Simulation summary

Calculations on Sb substituting for Al in AlN in Fm-3m (1 in 27) with DD-r2SCANH yield a calculated width of the largest electronic gap close to E_F of 4.142 eV and a calculated highest occupied to lowest unoccupied eigenvalue gap of 4.142 eV. Experiment gives undoped AlN (adamantine, P63mc) a band gap of 6.2 eV (300 K). With DFT (PBEsol), we obtain for a neutral Na interstitial in CsNa2P in Pmmn (32-atom cell, from the pure elements) a defect formation energy of 1.19 eV.